{"compound": "amorphous SiO2 with a surface OH density of 4.1 nm⁻²", "system": "reaction O-H* + SiMe4 → O-SiMe3* + CH4 (first ligand exchange), 1.45 nm² supercell", "method": "transition-state theory on HSE06-D3(BJ)//r2SCAN+rVV10", "remark": "r2SCAN+rVV10 missed its lab check on barriers; one patch of a glass that a learned potential made; the reference surface relaxed to a lower form", "log_10 k(300 °C) for barrier crossing by the adsorbed reactant (k in s⁻¹)": -1.5, "log_10 k(400 °C) for barrier crossing by the adsorbed reactant (k in s⁻¹)": 0.7}